We ran DFT-HSE06 on germanium incorporated on the hafnium sublattice in hafnon (hafnium(IV) silicate) (spin magnetic moments of 0 and 1 μB in charge states 0 and -1, respectively) (remark: one charge is never the lowest (negative U)) and found that its mass-weighted displacement ΔQ between the charge states (0/-1) is 3.04 amu^½ Å and its largest displacement of an atom between the charge states (0/-1) is 0.22 Å.

We ran HISS on nitrogen incorporated on the oxygen sublattice in anatase titanium(IV) oxide (N↑ − N↓ equivalent to 2 μB at q = +3 and 1 μB at q = +2, higher-lying local minimum at q = +2) (remark: one charge is never the lowest (negative U)) and found that its mass-weighted displacement ΔQ between the charge states (+3/+2) is 2.67 amu^½ Å and its largest displacement of an atom between the charge states (+3/+2) is 0.34 Å.

We ran HISS on ruthenium incorporated on the zinc sublattice in wurtzite zinc monoxide [No. 186] (N↑ − N↓ equivalent to 4 μB at q = +2 and 5 μB at q = +1, higher-lying local minimum at q = +2) and found that its mass-weighted displacement ΔQ between the charge states (+2/+1) is 7.27 amu^½ Å and its largest displacement of an atom between the charge states (+2/+1) is 0.91 Å.

When substitutional platinum in cubic diamond (carbon) (N↑ − N↓ equivalent to 2 μB at q = 0 and 3 μB at q = -1, higher-lying local minimum at q = 0) is calculated with HISS, the mass-weighted displacement ΔQ between the charge states (0/-1) is 1.18 amu^½ Å and the largest displacement of an atom between the charge states (0/-1) is 0.10 Å.

We ran DFT-HSE06 on the carbon–vacancy complex (C_{O}–v_{O}) in baddeleyite-type hafnium(IV) oxide (first O site 4-coordinate by Hf, mean 2.20 Å, second O site 3-coordinate by Hf, mean 2.08 Å, spin-only moments 0 μB (charge +2) and 1 μB (charge +1), charge +2 in a higher-lying local minimum) (remark: one charge is never the lowest (negative U)) and found that its mass-weighted displacement ΔQ between the charge states (+2/+1) is 5.86 amu^½ Å and its largest displacement of an atom between the charge states (+2/+1) is 0.66 Å.

When the magnesium–vacancy complex (Mg_{Hf}–v_{O}) in HfZrO₄ (hafnium zirconate) [No. 7] (on the O sublattice with 2 Hf and 1 Zr neighbours, average bond length 2.11 Å, total magnetization 1 μB for q = -1 and 0 μB for q = -2, in a metastable structure at q = -2) is calculated with HISS, the mass-weighted displacement ΔQ between the charge states (-1/-2) is 2.55 amu^½ Å and the largest displacement of an atom between the charge states (-1/-2) is 0.16 Å.

When iron incorporated on the magnesium sublattice in MgO (magnesium monoxide) [No. 225] (spin magnetic moments of 4 and 3 μB in charge states 0 and -1, respectively) is calculated with DFT-r2SCAN, the mass-weighted displacement ΔQ between the charge states (0/-1) is 1.19 amu^½ Å and the largest displacement of an atom between the charge states (0/-1) is 0.13 Å.

We ran DFT-HSE06 on an O vacancy in the near-interface region of crystalline monoclinic ZrO₂(001) on amorphous SiO₂ (1.9 Å from interface 2 in a-SiO₂, coordinated by 2 Si) (remark: one site in one model; a metastable level; not converged with the cell's size; this method missed its lab check; includes rebonding) and found that its mass-weighted displacement ΔQ between the charge states (+2/+1) is 21.0 amu^½ Å.